Calculated properties

Within r²SCAN, PrNiH3 in Cmcm (remark: 4f moments left out) is found to have a net moment of 0.0 μB/atom.
Within HSE06, with the vacuum from r2SCAN+rVV10, the (0001) facet of Cu4TeI2 in P-3m1 is found to have an ionisation energy by HSE06 of 4.31 eV and an electron affinity by HSE06 at the most stable face of 2.71 eV.
Ni9Ca2Sr in R-3m was studied in r²SCAN, where its largest atomic moment equals 0.51 μB, its magnetisation equals 0.21 T, its size of the spin polarisation at Fermi level equals 56 % and its lead of parallel spins over the best other order equals 15 meV per magnetic atom.
InNiLa in P-62m was studied in r²SCAN, where its net moment equals 0.0 μB/atom.
InP with 1×10¹³ cm⁻³ Cd at +0.58% strain was studied in effective-mass theory with HSE06 parameters and dopant level, where its binding energy equals 39.7 meV and its rms radius equals 2.55 nm.
NaBaAl4O6N in P63mc was studied in r²SCAN, where its energy of formation equals -2.9 eV/atom.
Measurements on CeN (Fm-3m) find a formation enthalpy of -331 kJ/mol, or -1.715 eV/atom (298 K). Within r²SCAN, rock-salt cerium(III) nitride is found to have an energy of formation of -1.7 eV/atom.
H–Si–Si–CH3 dimers at −0.5% strain was studied in GGA-PBE, where its strain and crowding energy equals 0.09 eV per dimer and its ionisation energy equals 4.06 eV.